DFT results

Task: estimate the r²SCAN result for Nb5B2P (space group I4/mcm).
Answer: density of states at the Fermi level 0.21 per eV per atom

Task: estimate the r²SCAN result for Pd4AuBi (space group C2/m).
Answer: density of states at the Fermi level 0.41 per eV per atom

Task: estimate the r2SCAN+rVV10 result for CaIn3Bi4 (space group C2/m).
Answer: density of states at the Fermi level 0.44 per eV per atom

Task: estimate the r²SCAN result for Ni9In2Sb (space group P4/mmm).
Answer: density of states at the Fermi level 0.57 per eV per atom

Task: estimate the r²SCAN result for CrNiPt2 (space group P4/mmm).
Answer: density of states at the Fermi level 0.75 per eV per atom

Q: What does r²SCAN give for Ca3Ag9In2 (space group Immm)?
A: The density of states at the Fermi level is 0.38 per eV per atom.

Task: estimate the r²SCAN result for Sc3RuSi3 (space group C2/m).
Answer: density of states at the Fermi level 0.42 per eV per atom

Task: estimate the r²SCAN result for Ti4Bi3 (space group I-43d).
Answer: density of states at the Fermi level 0.53 per eV per atom

Task: estimate the r²SCAN result for Y5RhIr4 (space group P4/mmm).
Answer: density of states at the Fermi level 0.26 per eV per atom

Task: estimate the r2SCAN+rVV10 result for K2PaNpSe4 (space group P2/m).
Answer: density of states at the Fermi level 0.32 per eV per atom

Task: estimate the r²SCAN result for Mg2CuAu8 (space group Immm).
Answer: density of states at the Fermi level 0.28 per eV per atom

Task: estimate the r²SCAN result for Zr3Ru3Ge2Si (space group P-62m).
Answer: density of states at the Fermi level 0.42 per eV per atom